Simulation summary

Q: What does r2SCAN on HSE06 geometries give for the fluorine–hydrogen complex (F_i–H_i) in gallium mononitride (GaN) (charge +1, spin 1/2, about C1 symmetry, nucleus: N with 1 H at 1.02 Å and 2 Ga at 1.89 to 1.90 Å, with the most spin) (remark: a lower, rearranged state exists)?
A: The quadrupole coupling eQVzz/h of ¹⁴N is 2.70 MHz and the net spin on the atom (in its Voronoi cell) is 0.716 electrons.